Calculated properties

cristobalite-type BAsO4 (space group I-4)
functional: DD-RSH-CAM with spin-orbit coupling
calculated lowest direct band-to-band transition energy minus band gap in DD-RSH-CAM: 0.39 eV

germanium diselenide (GeSe$_{2}$) (space group P$\bar{3}$m1, no. 164)
functional: r2SCAN+rVV10
bulk modulus B$_{0}$: 38 GPa